First-principles data

Compound, Symmetry, Case, Method, Surface energy [J/m2]
hexagonal Ni3InGe2 (nickel indium germanide), P6/mmm, "(10-10) surface, non-spin-polarized", r²SCAN, 1.33
trigonal intermetallic Au2Al3, P-3m1, (0001) surface, r²SCAN, 0.86
orthorhombic PtSiSb, Pbca, (100) surface, r²SCAN, 1.29
CuHg2GaS4, Cm, (20-1) surface, r²SCAN, 0.26